Q: What does HSE give for the (11-20) potassium hexafluorophosphate surface (R-3) (7.3 Å film) (remark: doubtful)?
A: The specific surface energy is 0.07 J m⁻².

Q: What does LDA give for TaPd₆Bi (P4/mmm)?
A: The density of states within about 0.4 eV of the Fermi energy is 0.570 states/eV per atom.

Q: What does vdW-DF-cx give for BaAgAuF12 (Pmm2)?
A: The E_f is -1.58 eV atom⁻¹.

Q: What does B3LYP give for Li₄SnSiS₆ (P1) (remark: doubtful: it includes the strain energy of another functional's geometry)?
A: The enthalpy of mixing ΔH_mix from the Cc end members Li₂SiS₃ and Li₂SnS₃ is 3.267 meV per atom.

Q: What does BLYP give for the (1 0 0) Pd₂GeSi surface (P2₁) (4.9 Å film)?
A: The density of states within about 0.2 eV of the Fermi energy is 0.317 states/eV per atom.

Task: estimate the r²SCAN result for AgSnInSe₃ (Cmcm).
Answer: effective mass of electrons 0.25 mₑ

Q: What does HSE give for a vanadium atom occupying a Si lattice site in Na₂CdSiSe₄ (I-4) (1 in 4)?
A: The calculated widest gap in the density of states around EF is 1.908 eV, the calculated E_gap (HOMO-LUMO) is 1.908 eV, the net spin magnetization integrated over the cell is 1 μB and the max. atomic spin moment ms is 1.143 μB.

Q: What does HISS give for a (11-20) film of CaPtAl2 (about 9 Å thick (on the ordered crystal's own axes), with Ga for the outermost Al)?
A: The work function is 3.95 eV.

Q: What does GGA-PBEsol give for a Bi atom occupying a Si lattice site (Bi_Si) in zinc metasilicate (Ibam) (1 in 8)?
A: The energy of substitution is 7.10 eV.

Q: What does r²SCAN give for a neutral Nb vacancy in Nb3Au (Pm-3n) (32-atom cell)?
A: The mean radial displacement of the defect's first coordination shell (positive outward) is -0.023 Å and the largest displacement of a host atom is 0.080 Å.

Task: estimate the GGA-PBEsol result for C substituting for B in Ta2Co6B (Fm-3m) (1 in 4).
Answer: energy of substitution 0.52 eV

Task: estimate the rev-vdW-DF2 result for a neutral Pd vacancy (V_Pd) (site 3 of 3) in Ca₂Pd₄AlGe₃ (P-4m2) (30-atom cell, from the pure elements) (remark: doubtful: it includes the strain energy of another functional's geometry).
Answer: defect formation energy 1.49 eV